Computed values

gaseous SO2H2⁺ (doublet, cation of: dihydridodioxosulfur) was studied in ωB97X-D3(BJ) (remark: the ion is at best metastable), where its O-S-O angle equals 124 degrees.